r²SCAN+rVV10 run on C4H9CaCl2N3O11 in P-1 finished: electrons per atom (filled shells, C 2p) = 2.4, band centre from the valence band top (filled shells, C 2p) = -5.52 eV, electrons per atom (filled shells, O 2p) = 4.8, band centre from the valence band top (filled shells, O 2p) = -3.84 eV, electrons per atom (filled shells, N 2p) = 3.9, band centre from the valence band top (filled shells, N 2p) = -5.09 eV
DFT (r2SCAN) run on Ag2CuRhF6 in P21/c finished: electrons per atom (filled shells, Ag 4d) = 10, band centre from the valence band top (filled shells, Ag 4d) = -2.57 eV, electrons per atom (filled shells, Cu 3d) = 9.6, band centre from the valence band top (filled shells, Cu 3d) = -0.65 eV, electrons per atom (filled shells, Rh 4d) = 7.3, band centre from the valence band top (filled shells, Rh 4d) = -2.65 eV
DFT (r2SCAN) run on FrRu(SO4)2 in C2/m finished: electrons per atom (filled shells, Ru 4d) = 6.2, band centre from the valence band top (filled shells, Ru 4d) = -2.30 eV, electrons per atom (filled shells, S 3p) = 1.2, band centre from the valence band top (filled shells, S 3p) = -8.26 eV, electrons per atom (filled shells, O 2p) = 4.9, band centre from the valence band top (filled shells, O 2p) = -5.09 eV
DFT (r2SCAN) run on Rh2PtGe4 in C2/m finished: electrons per atom (filled shells, Rh 4d) = 8.4, band centre from the Fermi level (filled shells, Rh 4d) = -2.86 eV, electrons per atom (filled shells, Pt 5d) = 8.9, band centre from the Fermi level (filled shells, Pt 5d) = -3.85 eV, electrons per atom (filled shells, Ge 4s) = 1.5, band centre from the Fermi level (filled shells, Ge 4s) = -8.66 eV
DFT (r2SCAN) run on Ca2ZnGe3 in P63/mmc finished: electrons per atom (filled shells, Zn 3d) = 10, band centre from the Fermi level (filled shells, Zn 3d) = -7.92 eV, electrons per atom (filled shells, Ge 4s) = 1.6, band centre from the Fermi level (filled shells, Ge 4s) = -9.00 eV, electrons per atom (filled shells, Ge 4p) = 3.5, band centre from the Fermi level (filled shells, Ge 4p) = -3.06 eV
DFT (r2SCAN) run on Ba5Sr2Ca4 in C2/m finished: electrons per atom (filled shells, Ba 5p) = 6.0, band centre from the Fermi level (filled shells, Ba 5p) = -14.69 eV
DFT (r2SCAN) run on CsRbCd2F6 in P4/mmm finished: electrons per atom (filled shells, F 2p) = 5.8, band centre from the valence band top (filled shells, F 2p) = -1.88 eV
DFT (r2SCAN) run on Ni2PtSn in Fm-3m finished: electrons per atom (filled shells, Ni 3d) = 9.0, band centre from the Fermi level (filled shells, Ni 3d) = -1.63 eV, electrons per atom (filled shells, Pt 5d) = 9.1, band centre from the Fermi level (filled shells, Pt 5d) = -3.44 eV, electrons per atom (filled shells, Sn 5s) = 1.4, band centre from the Fermi level (filled shells, Sn 5s) = -8.74 eV
DFT (r2SCAN) run on MgTaRhIr in F-43m finished: electrons per atom (filled shells, Ta 5d) = 3.9, band centre from the Fermi level (filled shells, Ta 5d) = -3.86 eV, electrons per atom (filled shells, Rh 4d) = 8.5, band centre from the Fermi level (filled shells, Rh 4d) = -3.41 eV, electrons per atom (filled shells, Ir 5d) = 8.1, band centre from the Fermi level (filled shells, Ir 5d) = -3.78 eV
DFT (r2SCAN) run on YScCr2B8 in P2/m finished: electrons per atom (filled shells, B 2p) = 2.5, band centre from the Fermi level (filled shells, B 2p) = -4.55 eV
DFT (r2SCAN) run on NaLi2AgS2 in Ibam finished: electrons per atom (filled shells, Ag 4d) = 9.8, band centre from the valence band top (filled shells, Ag 4d) = -3.43 eV, electrons per atom (filled shells, S 3p) = 5.3, band centre from the valence band top (filled shells, S 3p) = -1.74 eV
r²SCAN+U run on Cs2NaCeF6 elpasolite finished: electrons per atom (filled shells, F 2p) = 5.6, band centre from the valence band top (filled shells, F 2p) = -5.27 eV